The reaction [C2H3O2]* + Ru(tmm)(CO)3 → [C2H3O2]Ru(tmm)(CO)2* + CO (Ru(tmm)(CO)3 = tricarbonyl(trimethylenemethane)ruthenium) at a full inhibitor layer of acetic acid (bound by AcOH + OH* → C2H3O2* + H2O; 3.8 per nm²) on disordered RuO2 layer on Ru(0001), with 3.8 OH per nm² (a model of ruthenium's native oxide) (1.57 nm² cell, gas at 10 Pa) was studied in transition-state theory on r2SCAN+rVV10 (remark: not checked against measurements; an unconfirmed saddle; one patch of a glass that a learned potential made; with estimated vibrations), where its log10 of the net rate per site in s⁻¹, ignoring competing reactions (150 °C) equals -14.8, its log10 of the net rate per site in s⁻¹, ignoring competing reactions (250 °C) equals -12.2 and its log10 of the net rate per site in s⁻¹, ignoring competing reactions (350 °C) equals -10.4.
Within DD-r2SCAN, Cr at the Hf position in monoclinic HfO2 (overall spin moment 2 μB when the defect charge is 0, 3 μB when it is -1) (remark: such values missed their lab check) is found to have a vertical emission energy if radiative (electron capture at charge 0) of 3.64 eV and a vertical photoionization energy (electron release from charge -1) of 6.02 eV.
Within transition-state theory on HSE06-D3(BJ)//r2SCAN+rVV10, the reaction O-H* + MoO2Br2 → O-MoOBr2(OH)* on SiOCH, modeled as methylated amorphous SiO2 with 2.8 Si-CH3 and 1.4 OH per nm² (at a gas pressure of 10 Pa, in a 1.45 nm² simulation cell) (remark: r2SCAN+rVV10 missed its lab check on sticking probabilities; one patch of a glass that a learned potential made; the slab may have a lower form; with estimated vibrations) is found to have a log10 of the rate constant of the reaction from the adsorbed state in s⁻¹ (250 °C) of 1.6.
interfacial Ti in the Ir(111)/SiO2(0001) coincidence interface (crystalline SiO2, α-quartz structure, O-terminated) (A = 0.83 nm² per solute, coincidence lattice of 13:4 surface meshes, azimuthal rotation 13.9°, SiO2 strained by -0.4% and -0.4%) was studied in DFT (PBEsol) (remark: not checked against measurements; an idealized interface, with no sites tried inside the SiO2; the partner has distorted), where its segregation energy from a substitutional site in bulk Ir (negative if bound) (most stable site) equals -2.51 eV.
A Ga atom (bonded to 4 O; 3.54 Å from the defect) at an O vacancy (charge +2; the missing O was bonded to 2 Ga and 2 Zn; nearest metals Ga at 2.1 Å, Zn at 2.4 Å, Zn at 2.8 Å, Ga at 3.0 Å and Zn at 3.4 Å) in amorphous Ga-Zn oxide (Ga:Zn = 1:2) was studied in DFT (r2SCAN) (remark: such values missed their lab check; a learned potential made the glass; includes a lasting rearrangement of the glass), where its quadrupole coupling C_Q of ⁷¹Ga equals 17.9 MHz and its field-gradient asymmetry η equals 0.72.
Li-Nb co-doped wurtzite GaN with 8.33% Li and 8.33% Nb on the cation sites (no applied stress, one SQS realization with cell contents Ga40Li4Nb4N48) was studied in DFT (r2SCAN) (remark: not checked against measurements), where its lattice constant a equals 3.225 Å and its lattice constant c equals 5.180 Å.
Within HSE06 on r2SCAN geometries, a Zn atom (neighbours O at 1.90, 2.02, 2.03, 2.15 and 2.35 Å; nearest metal Zn at 2.72 Å; 3.85 Å from the defect) at interstitial H (charge 0; as H on metal; nearest metals Zn at 1.7 Å, Ga at 2.2 Å, Zn at 2.8 Å, Ga at 2.8 Å and Ga at 3.0 Å) in InGaZnO4 in the amorphous phase (remark: a learned potential made the glass; this form is never the stable one in HSE06) is found to have a net s spin on the atom (in its PAW sphere) of -0.001 electrons, a net p spin on the atom (in its PAW sphere) of -0.001 electrons and a net d spin on the atom (in its PAW sphere) of 0.003 electrons.
cation-codoped polar orthorhombic Hf0.5Zr0.5O2 containing Al (6.25% of cation sites) and Ta (6.25% of cation sites) (no applied stress, one SQS realization with cell contents Hf14Zr14Al2Ta2O64) was studied in hybrid DFT (HSE06) (remark: not checked against measurements), where its Hill bulk modulus equals 184 GPa and its Hill shear modulus equals 100 GPa.
Cr at the Ga position in β-Ga2O3 (C2/m) (octahedral Ga site, neutral charge state with 3 unpaired electrons) was studied in DFT (r2SCAN), where its displacement of Cr from the lattice site equals 0.05 Å.
Within r2SCAN+rVV10//rev-vdW-DF2, AlCl2F adsorbed on Al/Rh-terminated RhAl(110) (remark: the same calculation in rev-vdW-DF2 missed its lab check on binding energies; some starts fell apart, so it may be short-lived) is found to have a harmonic free energy of adsorption at 10 Pa (200 °C) of -0.98 eV, a harmonic free energy of adsorption at 10 Pa (300 °C) of -0.72 eV and a harmonic free energy of adsorption at 10 Pa (400 °C) of -0.46 eV.
Within DFT (r2SCAN), an O atom (of a hydroxyl; neighbours Ga at 1.96 Å (which has 5 O), Ga at 1.98 Å (5 O); H at 0.969 Å; 0.97 Å from the defect) at interstitial H (charge -1; as a hydroxyl; nearest metals Ga at 2.3 Å, Ga at 2.4 Å, Ga at 2.4 Å, Ga at 2.9 Å and Ga at 3.0 Å) in amorphous Ga-Zn mixed oxide with a molar Ga-to-Zn ratio of 5:1 (remark: not checked against measurements; a learned potential made the glass; metals trap two of the electrons, and in HSE06 such forms are almost never as stable as charge +1; without the cell's charged background, about 0.2 eV higher per unit of positive charge; with the core hole its sign may differ) is found to have an initial-state O 1s binding-energy shift (relative to its element's mean in the defect-free film) of -0.05 eV and an initial-state O 1s binding-energy shift (relative to the same atom without the defect) of 0.06 eV.
Within RPBE//r2SCAN+rVV10, the etch step (*Si)SiCl3 + Cl(g) → *Si• + SiCl4(g) (Cl• breaking the last Si-Si back bond; once the site has reacted with 2 Cl2) on Si0.5Ge0.5(100)-(2×1), with one Cl on each dimer atom (1.22 nm² cell) (remark: r2SCAN+rVV10 missed its lab check on barriers; includes the strain of a crowded layer; one random arrangement of the alloy; semilocal DFT tends to lower or remove radicals' barriers; without the halogen atom's spin-orbit coupling) is found to have a transition-state energy (relative to the separated reactants) of 0.38 eV.
the elementary step RuO2* + * → RuO* + O* on Ru(10-11) was studied in harmonic transition-state theory on rev-vdW-DF2 (remark: this method missed its lab check on barriers), where its log10 of the forward rate constant in s⁻¹ (200 °C) equals 6.1, its log10 of the forward rate constant in s⁻¹ (300 °C) equals 7.4, its log10 of the forward rate constant in s⁻¹ (400 °C) equals 8.4, its log10 of the backward rate constant in s⁻¹ (300 °C, per site at unit coverages) equals 6.4 and its log10 of the reaction probability per collision from the gas (300 °C) equals 0.0.
Within DFT (LDA), Ca-Zr co-doped wurtzite AlN with 8.33% Ca and 8.33% Zr on the cation sites ((0001) thin film under 0% biaxial strain, one quasirandom Al40Ca4Zr4N48 supercell) (remark: not checked against measurements) is found to have a lattice constant a of 3.189 Å and a lattice constant c of 5.003 Å.
Within rev-vdW-DF2, the reaction Mo(PhMe)* → Mo* + PhMe* on Mo(110) (remark: this method missed its lab check) is found to have an activation barrier from the adsorbed reactant of 0.41 eV.
The reaction Hf(NO3)4 → Hf(NO3)3* + NO3* on a-Al2O3 slab with 7.2 surface OH per nm² (at a gas pressure of 10 Pa, in a 1.11 nm² simulation cell) was studied in transition-state theory on rev-vdW-DF2//r2SCAN+rVV10 (remark: this method missed its lab check on sticking probabilities; a lower path may exist; includes a surface proton's move; one patch of a glass that a learned potential made; other bonds change too; the slab has a lower form; with estimated vibrations), where its log10 of the rate constant of the reaction from the adsorbed state in s⁻¹ (250 °C) equals -3.3.